DFT results

Li3BO3 in P21/c, (21-1) surface | r2SCAN+rVV10 | γ_surf 0.79 J/m²
Ba2O4Ti in I4/mmm, #139, (001)-oriented surface | r2SCAN meta-GGA | E_vac − E_VBM 3.37 eV
Ca3I3P in I4132, #214 | diffusion Monte Carlo on cohesion (with LDA's fixed nodes, against r2SCAN) | DMC correction to the cohesive energy -0.05 eV per atom
Ba3F8Pb in I4/mmm, #139 | HSE06 hybrid DFT | computed band gap 6.92 eV
MoGe in P213 | r2SCAN meta-GGA (remark: the crystal is unstable) | energy released in the reaction with solid sulfur 1.53 eV per S atom
Rb2Th(AsO4)2 in P21/c | HSE06 hybrid DFT | computed band gap 6.23 eV
Au2S2SeSn in Cmc21, #36 | HSE06 hybrid DFT | computed smallest direct gap 2.11 eV | computed band gap including spin-orbit coupling 1.97 eV
Al2O5V in C2/c, #15, start: HSE06 | G0W0@HSE06 | HSE06+G0W0 band gap 3.77 eV | minimum direct quasiparticle gap within a single spin channel (G_0W_0, HSE06 starting point) 3.84 eV | energy separation between spin-up and spin-down conduction band minima from one-shot GW on HSE06 0.00 eV | VBM spin splitting (G0W0, HSE06 starting point) 0.00 eV
ScGe in Fm-3m | r2SCAN meta-GGA | ΔE_f -0.61 eV per atom
HfMg3Ni8 in R3m, #160 | r2SCAN meta-GGA | shear modulus μ 74 GPa | elastic modulus 190 GPa
Cr3NaO8 in C2/m, #12 | r2SCAN+U | ΔE_f -1.92 eV per atom
α-NaFeO2-type ErKSe2 | r2SCAN+rVV10 | shear modulus μ 29 GPa | elastic modulus 71 GPa
Fe9O10 in P-1, #2 | r2SCAN+U | computed band gap 1.17 eV
H2O2Sr in Pnma, #62, (201)-oriented surface | r2SCAN meta-GGA | γ_surf 0.33 J/m²
Ge5Si11 in P1, #1 | r2SCAN meta-GGA | average volume per atom 20.9 Å³ per atom
SeZn | HSE06 hybrid DFT | computed band gap 2.48 eV [observed: band gap = 2.7 eV (bulk)]
Ca4NH5 in Immm | r2SCAN+rVV10 | density 2.00 g/cc | energy above the convex hull of competing phases 60 meV per atom | E_coh 3.29 eV per atom
pseudobrookite-type Ga2O5Ti | evGW0 from r2SCAN | smallest direct gap from eigenvalue self-consistent GW0 5.82 eV
CeNi(BO3)2 in R-3 | r2SCAN+U | shear modulus μ 53 GPa | elastic modulus 143 GPa
NaC2H3N4·2H2O in Pnma | r2SCAN+rVV10 | ΔE_f -0.51 eV per atom
As3Be2PSi2 in C2, #5 | DD-RSH-CAM with spin-orbit coupling | computed difference between the lowest direct and fundamental band gaps (E_dir − E_g) in DD-RSH-CAM 0.06 eV
CaCu5-type LaNi5 in P6/mmm, #191, (21-30)-oriented surface | r2SCAN meta-GGA | electron work function 3.49 eV [observed: LaNi5 (phase not stated): work function = 3.47 eV (1200 to 1450 K, thermionic, at maximum emission current, thermionic emission)]
LaMnO6SbSr in Pc, #7 | a test of r2SCAN's magnetic order (no splitting calculated) (remark: not an altermagnet, but too close in energy to one to be ranked) | mean AM spin splitting at the HSE06 level 0.000 eV
LiScSi2O6 in C2/c | r2SCAN meta-GGA | ΔE_f -3.17 eV per atom